Formula & System & Method & Remark & W 4f7/2 binding energy (referenced to the Fermi level, calibrated to one measured line) [eV] & Binding energy offset of the tungsten 4f7/2 photoemission peak from the substrate's own peak [eV] & ΔBE_initial(W 4f7/2) vs. substrate peak [eV] & ΔBE_final(W 4f7/2) vs. substrate peak [eV] \\
\hline
bare W(110) & surface W atom (bonded to 2 H and 10 W; level with the adsorbate-free surface's top heavy atom) beside reacted H2 (split into 2 × H (on W)), coverage 0.88 per nm² & r²SCAN ΔSCF on r²SCAN+rVV10 geometries & its lab check passed, but had no case like this; other products may be lower & 31.24 & -0.15 & -0.04 & -0.11 \\